At the SOGGA level, tetragonal BaO3Ti ((110) biaxial strain, ε = -1.6%) shows an E_strain of 6.563 meV atom⁻¹ and an avg. in-plane stress (+ = tension) of -5.110 GPa.
According to BEEF-vdW, MoO4S4W3 [Pm] (-1% uniaxial strain parallel to [100]) has an E_strain of 1.445 meV atom⁻¹ and a uniaxial stress (tension positive) of -2.833 GPa.
At the CHGNet 0.3.0+D3(BJ) (machine-learned potential) level, SC16 AsGa ((111) biaxial strain, ε = +1.5%) shows an E_strain of 1.936 meV atom⁻¹ and an avg. in-plane stress (+ = tension) of 0.971 GPa.
At the r2SCAN+D3(BJ) level, ordered WS0.75Se1.25 [P3m1] ((0001) biaxial strain, ε = -1.2%) shows an E_strain of 4.793 meV atom⁻¹ and an avg. in-plane stress (+ = tension) of -3.343 GPa.